Mn<sub>2</sub>TaSe<sub>6</sub>(2 0 -1) surface (space group C2/m, No. 12), top layer 2 Se, then Se by r²SCAN+rVV10 → outer atoms move out from slab middle (Se) 0.02 Å
Pd<sub>5</sub>Te(0 1 0) surface (space group C2/m, No. 12), top layer Pd<sub>5</sub>Te, then Pd<sub>5</sub>Te by r2SCAN → outer atoms move out from slab middle (Te) 0.13 Å
cubic Laves phase SrPt<sub>2</sub>(1 0 0) surface, top layer a half-occupied layer of Pt, then Sr by r2SCAN → outer atoms move out from slab middle (Pt) -0.24 Å
BaTiO<sub>3</sub>(11-20) surface (space group P6<sub>3</sub>/mmc, No. 194), top layer a half-occupied layer of O, then O by r2SCAN → outer atoms move out from slab middle (O) -0.23 Å
DyAlO<sub>3</sub> perovskite(1 1 0) surface, top layer O, then a half-occupied layer of O and Dy by r2SCAN → outer atoms move out from slab middle (O) -0.15 Å
BaNbS3 (space group P63/mmc), (10-10) surface, ending in BaS over 2 S by r2SCAN → outer atoms move out from slab middle (Ba) -0.49 Å, outer atoms move out from slab middle (S) 0.01 Å
LaAuO<sub>3</sub>(1 0 0) surface (space group Pbcm, No. 57), top layer LaO<sub>2</sub>, then O by r2SCAN → outer atoms move out from slab middle (O) -0.10 Å, outer atoms move out from slab middle (La) -0.22 Å
Ba<sub>2</sub>Cu<sub>2</sub>IrO<sub>6</sub>(0001) surface (space group R-3m, No. 166), top layer Ba, then CuO<sub>3</sub> by r2SCAN → outer atoms move out from slab middle (Ba) -0.19 Å
HgGa4As4S (space group R3m), (11-20) surface, ending in HgGa4As4S over HgGa4As4S by r2SCAN → outer atoms move out from slab middle (Ga) -0.47 Å, outer atoms move out from slab middle (Hg) -0.37 Å, outer atoms move out from slab middle (S) 0.25 Å, outer atoms move out from slab middle (As) 0.22 Å
monoclinic PdBi<sub>2</sub>(0 1 0) surface, top layer a half-occupied layer of PdBi<sub>2</sub>, then PdBi<sub>2</sub> by r2SCAN → outer atoms move out from slab middle (Pd) -0.24 Å
SrCu<sub>2</sub>Sb<sub>2</sub>(1 0 0) surface (space group P4/nmm, No. 129), top layer SrCu<sub>2</sub>Sb<sub>2</sub>, then SrCu<sub>2</sub>Sb<sub>2</sub> by r2SCAN → outer atoms move out from slab middle (Sr) -0.12 Å
LaZnSbO(1 0 0) surface (space group P4/nmm, No. 129), top layer LaZnSbO, then LaZnSbO by r2SCAN → outer atoms move out from slab middle (La) -0.24 Å, outer atoms move out from slab middle (Zn) -0.27 Å, outer atoms move out from slab middle (Sb) 0.24 Å, outer atoms move out from slab middle (O) -0.24 Å